HSE06 run on AgBa2CuP2 [P-6m2, #187] finished: calculated electronic band gap = 0.34 eV
HSE06 run on ordered Rb0.5Li0.5NdMo2O8 [C2/c, #15] (remark: 4f levels left out) finished: calculated electronic band gap = 4.80 eV
r2SCAN+rVV10 run on Ag2BaBr8Ce [P-1, #2] finished: calculated electronic band gap = 0.36 eV
HSE06 run on F6SnTlV [P1, #1] finished: calculated electronic band gap = 3.47 eV
HSE06 run on C18H28MnN6O2S2 [P-1, #2] finished: calculated electronic band gap = 3.96 eV
r2SCAN run on Cl4IrSc4 [C2/c, #15] finished: calculated electronic band gap = 0.00 eV
HSE06 run on Ba4NbO12Rh3 [R-3m, #166] finished: calculated electronic band gap = 1.02 eV
HSE06 run on Mg3SeTe2 [Cc, #9] finished: calculated electronic band gap = 3.20 eV
HSE06 run on BaNiScS3 [Cmcm] finished: calculated electronic band gap = 0.87 eV
HSE06 run on NaNb3O16Te4 [P21/m, #11] finished: calculated electronic band gap = 3.19 eV
r2SCAN+rVV10 run on BaSrCdBiSb [Cmc21] finished: calculated electronic band gap = 0.62 eV
HSE06 run on NbO(AsO4) [Pnma] finished: calculated electronic band gap = 3.96 eV
HSE06 run on Br2CdFTl [P21/m, #11] finished: calculated electronic band gap = 4.22 eV
HSE06 run on CsIrO8V2 [P-3, #147] finished: calculated electronic band gap = 0.45 eV
r2SCAN run on Ta3V3Ir2 [R32] finished: calculated electronic band gap = 0.00 eV
HSE06 run on HgSe4V2 [C2/m, #12] finished: calculated electronic band gap = 0.00 eV